Simulation summary

| Compound | Case | Functional | Remark | Average indium bond length within a domain [angstrom] | Mean In bond length at the domain wall [angstrom] | d_mean(In) at the domain-wall-motion transition state [angstrom] |
|---|---|---|---|---|---|---|
| the 180° domain wall on (31-40) in wurtzite InN | an IDB* with a kink every 3½ cells, whose step moves those kinks | r2SCAN+rVV10 | one structure has almost no gap | 2.158 | 2.154 | 2.151 |